Simulation summary

formula; space group; case; theory; remark; mean Fermi velocity [10⁵ m/s]
TiCoAgAl; P4mm; biaxially strained by -1.2% in the (001) plane; WC; doubtful; 2.430
Ti₂PtAu; P4/mmm; -; DFT-PBE; doubtful; 3.225
IrPtAl₂; P4/mmm; biaxially strained by +3% in the (001) plane; DFT-PBEsol; doubtful; 7.071
AuSbTeSe; R3m; -; DFT-PBEsol; doubtful; 9.227